At the r2SCAN on r2SCAN+rVV10 geometries level, an F atom (bonded to C, and to Hf of the surface) of intact adsorbed hexafluoroacetylacetone (enol) on bare (001) surface of monoclinic HfO2 (adsorbed at a surface density of 0.95 × 10¹⁴ per cm²) (remark: the surface is metastable, as it has a lower form; at best metastable, as a reacted form is lower; a bond of the surface opens) shows a ground-state Bader charge of F of -0.67 e, a final-state partial charge on F from Bader analysis, including the charge of the core hole of 0.03 e and an adsorbate Bader electron gain in the core-hole state (overstates charge transfer) of 0.14.